Simulation summary

Formula	Space group	System	experiment	Method	Remark	Result
tetragonal VAu₆Zn	#123	-	-	DFT-PBEsol	-	electronic DOS in a window of about ±0.4 eV centered on the Fermi energy 0.632 states/eV per atom; largest on-site spin moment 2.310 μ_B
cubic KHgBr₃	#221	lattice parameters set to TlHgBr₃ values	-	DFT (r2SCAN)	-	average nearest-neighbor distance ⟨dNN⟩ 2.996 Å; average K-site bond length (12 nearest neighbors) 3.913 Å
hexagonal LaCuP	#194	-	-	DFT-PBEsol	without LO-TO splitting	highest Γ-point phonon frequency 318 cm⁻¹
tetragonal NaIF	#139	-	-	B1WC	-	computed Eg^dir 1.605 eV
CaZrN2	R-3m	P2/m order with 50% unlike pairs	-	DFT-PBEsol	-	relative energy E_rel (reference: R-3m ordering) 0.000 meV atom⁻¹
monoclinic C₄H₇BrINTe₂	#9	[001] axis strained uniaxially by +2%	-	PET-OMat-S (machine-learned potential)	-	strain energy per atom 0.224 meV atom⁻¹; longitudinal stress in uniaxial tension (+) or compression (−) 0.152 GPa
cubic perovskite strontium ferrate(IV)	-	(001) in-plane biaxial strain of +2%, no out-of-plane cell relaxation	unstrained SrFeO3 (perovskite, Pm-3m): ordered moment 2.7 μB (for Fe, 77 K, helical spin structure)	DFT (r2SCAN)	-	electronic DOS in a window of about ±0.2 eV centered on the Fermi energy 0.144 states/eV per atom; spin polarization ratio near the Fermi energy 40.86 %; largest on-site spin moment 3.438 μ_B; mean in-plane stress σ∥ (positive = tensile) 6.860 GPa
rhombohedral NiF₃ (nickel(III) fluoride)	#148	-	-	DFT-PBEsol	-	magnetic moment 0.25 μB/atom